Calculated properties

| Crystal | Symmetry | Method | Result |
|---|---|---|---|
| AuAsTe | Cm, #8 | r2SCAN+rVV10 | EFG tensor eigenvalue V_zz for Au 23.9 ×10²¹ V/m²; Au quadrupolar asymmetry parameter η_Q 0.41; absolute value of eQV_zz/h at the gold nucleus 316 MHz; frequency of the uppermost Au NQR line 163 MHz |
| La3Ir2Sn7 | Cmmm, #65 | r2SCAN | EFG tensor eigenvalue V_zz for Ir -3.88 ×10²¹ V/m²; Ir quadrupolar asymmetry parameter η_Q 0.18; absolute value of eQV_zz/h at the iridium nucleus 76.5 MHz; frequency of the uppermost Ir NQR line 38.4 MHz |
| MnAuSb2 | Pm, #6 | r2SCAN | EFG tensor eigenvalue V_zz for Au -2.97 ×10²¹ V/m²; Au quadrupolar asymmetry parameter η_Q 0.17 |
| Ti6AuC4 | Cmcm | r2SCAN | EFG tensor eigenvalue V_zz for Au 24.9 ×10²¹ V/m²; Au quadrupolar asymmetry parameter η_Q 0.62; absolute value of eQV_zz/h at the gold nucleus 330 MHz; frequency of the uppermost Au NQR line 175 MHz |
| Y5Co2Pt | I4/mcm, #140 | r2SCAN | EFG tensor eigenvalue V_zz for Pt -13.7 ×10²¹ V/m²; Pt quadrupolar asymmetry parameter η_Q 0.92 |
| Mg16AuZn12 | Cm, #8 | r2SCAN | EFG tensor eigenvalue V_zz for Au 13.3 ×10²¹ V/m²; Au quadrupolar asymmetry parameter η_Q 0.35; absolute value of eQV_zz/h at the gold nucleus 176 MHz; frequency of the uppermost Au NQR line 89.8 MHz |
| Ni2Cu3Au2 | C2/m, #12 | r2SCAN | EFG tensor eigenvalue V_zz for Au -2.97 ×10²¹ V/m²; Au quadrupolar asymmetry parameter η_Q 0.98 |
| AgHgI2 | P-1, #2 | r2SCAN+rVV10 | EFG tensor eigenvalue V_zz for Hg -55.1 ×10²¹ V/m²; Hg quadrupolar asymmetry parameter η_Q 0.05; absolute value of eQV_zz/h at the mercury nucleus 515 MHz; frequency of the uppermost Hg NQR line 258 MHz |
| HgInSeCl | P3m1, #156 | r2SCAN+rVV10 | EFG tensor eigenvalue V_zz for Hg -0.98 ×10²¹ V/m²; Hg quadrupolar asymmetry parameter η_Q 0.00; absolute value of eQV_zz/h at the mercury nucleus 9.14 MHz; frequency of the uppermost Hg NQR line 4.57 MHz |
| LaAu2Zn4 | P4_2/mnm, #136 | r2SCAN | EFG tensor eigenvalue V_zz for Au 21.0 ×10²¹ V/m²; Au quadrupolar asymmetry parameter η_Q 0.26 |
| TaPd3Au | C2/m | r2SCAN | EFG tensor eigenvalue V_zz for Au -8.43 ×10²¹ V/m²; Au quadrupolar asymmetry parameter η_Q 0.76 |
| Ca5Pt2Sb | I4/mcm | r2SCAN | EFG tensor eigenvalue V_zz for Pt -15.3 ×10²¹ V/m²; Pt quadrupolar asymmetry parameter η_Q 0.78 |